Calculated properties

When Ni₃PdCu₂Sn₂ intermetallic [Pn3̄m, #224] is calculated with MACE-MPA-0 (machine-learned potential) (remark: doubtful: the cell and its end members may not have kept one structure), the enthalpy of mixing ΔH_mix from the Fm3̄m end members Ni₂CuSn and Pd₂CuSn is 28.80 meV atom⁻¹.